Calculated properties

AlF3(01-12) with a Ni2Si(001) overlayer by r2SCAN+rVV10 with HSE06 band edges (remark: this method failed a lab check: a barrier's change between two metals on one substrate) → electron barrier 2.96 eV, hole barrier 7.79 eV
hexagonal MoTe2(0001) with an Al(111) overlayer by r2SCAN+rVV10 with HSE06 band edges (remark: this method failed a lab check: a barrier's change between two metals on one substrate) → electron barrier 0.373 eV, hole barrier 0.835 eV
TiO2(100) (P42/mnm) with an Ag(111) overlayer by r2SCAN+rVV10 with HSE06 band edges (remark: this method failed a lab check: a barrier's change between two metals on one substrate) → electron barrier 0.465 eV, hole barrier 2.91 eV [lab value: Ag on TiO2: Schottky barrier for electrons = 0.9 eV (approximate, after annealing in air at 250 C for 1 h, I-V)]
Ba5Nb4O15(0001) with a TiSi2(010) (Fddd) overlayer by r2SCAN+rVV10 with HSE06 band edges (remark: this method failed a lab check: a barrier's change between two metals on one substrate) → electron barrier 0.467 eV, hole barrier 3.63 eV
Fm-3m TiN(100) on Fm-3m CaSe(100), fit 2 by r2SCAN+rVV10 with HSE06 band edges (remark: this method failed a lab check: a barrier's change between two metals on one substrate) → electron barrier 0.570 eV, hole barrier 2.28 eV
YTaO4(001) with a LaCu2(0001) overlayer by r2SCAN+rVV10 with HSE06 band edges (remark: this method failed a lab check: a barrier's change between two metals on one substrate) → electron barrier 0.732 eV, hole barrier 4.90 eV
Mg2GeO4(110) with a Co2FeGa(110) overlayer by r2SCAN+rVV10 with HSE06 band edges (remark: this method failed a lab check: a barrier's change between two metals on one substrate) → electron barrier 1.87 eV, hole barrier 3.38 eV
SrCaSn(100) with a Ni2Si(001) overlayer by r2SCAN+rVV10 with HSE06 band edges (remark: this method failed a lab check: a barrier's change between two metals on one substrate) → electron barrier 0.211 eV, hole barrier 0.408 eV